Computed values

r²SCAN gives monoclinic ZnLi2SiS4 (space group No. 7) a G-modulus of 23 GPa and an elastic modulus (E) of 60 GPa.

r²SCAN gives CuCd2 (space group Fddd) a G-modulus of 22 GPa and an elastic modulus (E) of 60 GPa.

r²SCAN gives monoclinic Bi2O5S (space group No. 7) a G-modulus of 18 GPa and an elastic modulus (E) of 46 GPa.

r²SCAN predicts that rhombohedral Zr5C4O (space group No. 166) has a G-modulus of 154 GPa and an elastic modulus (E) of 375 GPa.

r²SCAN+rVV10 predicts that monoclinic Cd2Mg2Te3Se (space group No. 8) has a G-modulus of 14 GPa and an elastic modulus (E) of 38 GPa.

r²SCAN predicts that Tb2V2O7 (space group Fd-3m) has a G-modulus of 95 GPa and an elastic modulus (E) of 248 GPa.

r²SCAN predicts that ZrNiAl-type AlPdY has a G-modulus of 27 GPa and an elastic modulus (E) of 74 GPa.

r²SCAN predicts that orthorhombic Sn4Au4Sr3 (space group No. 71) has a G-modulus of 22 GPa and an elastic modulus (E) of 57 GPa.

r²SCAN predicts that Mo5Ge3 (space group I4/mcm) has a G-modulus of 106 GPa and an elastic modulus (E) of 276 GPa.

r²SCAN gives rhombohedral Mg4Se3S (space group No. 160) a G-modulus of 18 GPa and an elastic modulus (E) of 50 GPa.

r²SCAN+rVV10 predicts that PrY3S6 (space group P21/m) has a G-modulus of 37 GPa and an elastic modulus (E) of 95 GPa.

r²SCAN gives hexagonal Bi3In3Zr10 (space group No. 189) a G-modulus of 46 GPa and an elastic modulus (E) of 119 GPa.

PBEsol predicts that orthorhombic strontium cerate has a G-modulus of 53 GPa and an elastic modulus (E) of 139 GPa.

r²SCAN gives orthorhombic GaMn5 (space group No. 65) a G-modulus of 42 GPa and an elastic modulus (E) of 108 GPa.

r²SCAN+U gives Ni3O2(BO3) (space group Pbam) a G-modulus of 76 GPa and an elastic modulus (E) of 200 GPa.

r²SCAN predicts that B1 cerium monosulfide has a G-modulus of 45 GPa and an elastic modulus (E) of 112 GPa.